DFT results

[GGA-PBEsol] CaCdZnSe3 in P3m1 (remark: doubtful): static εr = 10.0
[PET-MAD-S 1.6 (machine-learned potential)] La3Pb7 in Cmmm (remark: without LO-TO splitting): highest-frequency Γ mode without LO–TO splitting = 107 cm⁻¹
[PBE+D3(BJ)] AlB3N2P2 in P3m1, at 1 GPa: N(E) within ~0.2 eV of EF = 0.156 states/eV per atom
[GGA-PBE] BaMg2Bi2 in P-3m1, -1.2% uniaxial strain parallel to [0001]: calculated band gap = 0.67 eV